Simulation summary

| crystal | space group | system | theory | average outward displacement of the defect's nearest neighbors [angstrom] | largest displacement of a host atom [angstrom] |
|---|---|---|---|---|---|
| Ti3AuN | Pm-3m | neutral N vacancy, 35-atom cell | r²SCAN | -0.026 | 0.032 |